Computed values

Q: What does MACE-MPA-0+D3(BJ) (machine-learned potential) give for O$_{3}$SnZr [P4mm, No. 99] (-0.5% uniaxial strain parallel to [110])?
A: The strain energy is 0.141 meV/atom and the uniaxial stress σ (positive in tension) is -0.612 GPa.

Task: estimate the SG4 result for Ba$_{2}$BiKO$_{5}$ [Immm, No. 71] ((010)-plane biaxial strain: -1%).
Answer: strain energy 2.199 meV/atom and mean biaxial stress (tension positive) -1.728 GPa